Calculations on HBr [I4mm] with PET-OMAD-S+D3(BJ) (machine-learned potential) yield a ΔE relative to Cmc21 of 69.45 meV/atom.